2H-VS₂, two-dimensional structure, layer count 4 by PBE+D3(BJ) → cleavage energy E_cl 0.58 J/m2
ordered In₀.₂Ga₀.₆Al₀.₂P₀.₈As₀.₂ (space group Cm) by GFN1-xTB (tight binding) → incompressibility 69 GPa